First-principles data

Ti4CO2N (space group P4/mmm, No. 123), 1 + 1 superlattice by rMS-RPBEl -> ΔH_f -1.8 eV atom⁻¹
Zr2Co2Ni (space group Immm) by DFT (LDA) (remark: doubtful: it includes the strain energy of another functional's geometry) -> ΔH_f -0.4 eV atom⁻¹